{"compound": "reaction NbCl5(g) + Si2Cl6(g) → Nb(SiCl3)Cl4(g) + SiCl4(g)", "method": "PBE0-D3(BJ)//ωB97X-D3(BJ)", "remark": "not checked against measurements", "enthalpy of activation at 298 K (singlet pathway, from separated reactants) [kJ/mol]": 157.0}
{"compound": "bare (0001)-oriented cobalt surface", "system": "ordered monolayer of the alkyne C12H5F17 (R-C≡CH → RCC* + ½ H2, R = 1H,1H,2H,2H-perfluorodecyl), 3.17 molecules per nm², 1 per cell", "method": "rev-vdW-DF2", "remark": "this kind of calculation missed its lab check", "adlayer thickness from the outermost atom of the uncoated surface to that of the adsorbates, disregarding hydrogen [Å]": 12.0}
{"compound": "Y2Si2O7 in the amorphous state", "system": "reaction Si-O + NH3 → Si-NH2 + H-O of one molecule with one Si-O bond, at one 1.61 Å bond picked for a low transition state, with the attacked Si bonded to 4 O, and the leaving O to 1 Si and 2 Y at angles of 88° and 141° to the bond", "method": "transition-state theory on r2SCAN+rVV10", "remark": "not checked against measurements; a learned potential made the glass; other bonds change too; the search is unsure in glasses with a metal; the highest of 2 saddles; the attacked bond doesn't fully break; no tunnelling or back reaction", "lg r at 400 °C (reaction frequency r per bond in s⁻¹, gas uptake equilibrated at 1 bar)": 1.8, "lg r at 900 °C (reaction frequency r per bond in s⁻¹, gas uptake equilibrated at 1 bar)": 3.3}
{"compound": "orthorhombic titanium disilicide", "space_group": "Fddd, #70", "system": "beryllium interstitial defect", "method": "RPBE on r2SCAN geometries", "remark": "not checked against measurements", "dissolution energy of Be, referenced to bulk Be [eV]": 0.91}